Calculated properties

K$_{3}$NbSe$_{4}$ [#217] by r2SCAN-L -> hole mass (harmonic mean over directions) 1.083 m_e
SnHgS$_{2}$ [#164] by rSCAN -> hole mass (harmonic mean over directions) 0.521 m_e
PdO2 [P63mc] by DFT-LDA (remark: doubtful) -> hole mass (harmonic mean over directions) 4.156 m_e
Ag$_{2}$Al$_{2}$Se$_{3}$Te [#5] by r²SCAN -> hole mass (harmonic mean over directions) 0.424 m_e
InSbS$_{3}$ [#36] by r2SCAN+D3(BJ)-ATM -> hole mass (harmonic mean over directions) 0.570 m_e
Cs$_{4}$ZnAs$_{2}$ [#166] by GGA-PBEsol -> hole mass (harmonic mean over directions) 1.056 m_e, shear modulus (Hill average) 6.04 GPa, Young's modulus (Hill average) 15.74 GPa, elastic constant C11 22.68 GPa, elastic constant C12 9.50 GPa, elastic constant C13 6.05 GPa
BaHfV$_{2}$O$_{8}$ [#164] by BEEF-vdW (remark: doubtful) -> hole mass (harmonic mean over directions) 2.288 m_e
BeZn$_{5}$Se$_{6}$ [#156] by SOGGA -> hole mass (harmonic mean over directions) 0.298 m_e
Be$_{2}$CdHgTe$_{4}$ [#82] by r²SCAN -> hole mass (harmonic mean over directions) 0.325 m_e
SnSi5N8 [Pm] by MVS -> hole mass (harmonic mean over directions) 1.185 m_e
Mg$_{2}$Zn$_{2}$SnGeO$_{8}$ [#12] by GGA-PBEsol -> hole mass (harmonic mean over directions) 1.672 m_e, shear modulus (Hill average) 75.09 GPa, Young's modulus (Hill average) 193.8 GPa, highest zone-centre vibration of the computed cell 659.2 cm⁻¹, energy of mixing from MgZnSnO4 and MgZnGeO4 in the Imma structure 9.205 meV/atom, Poisson's ratio (Hill average) 0.290
Bi2OTe2 [Cmc21] by r²SCAN (remark: doubtful) -> hole mass (harmonic mean over directions) 0.646 m_e
CuAl$_{3}$N$_{2}$S$_{2}$ [#115] by mTASK (remark: doubtful) -> hole mass (harmonic mean over directions) 1.704 m_e
ordered Ga$_{0.5}$Al$_{0.5}$Sb [#25] by GGA-PBEsol -> hole mass (harmonic mean over directions) 0.098 m_e, shear modulus (Hill average) 30.27 GPa, Young's modulus (Hill average) 76.29 GPa, Poisson's ratio (Hill average) 0.260, Vickers hardness (empirical estimate) 4.571 GPa; vs experimental value: Ga0.5Al0.5Sb (alloy, F-43m): Knoop hardness 335 kgf/mm² (polycrystal)
CsRbNa$_{2}$ZrTiO$_{6}$ [#38] by r²SCAN (remark: doubtful) -> hole mass (harmonic mean over directions) 1.648 m_e
BaCd$_{2}$O$_{3}$ [#164] by r²SCAN (remark: doubtful) -> hole mass (harmonic mean over directions) 1.064 m_e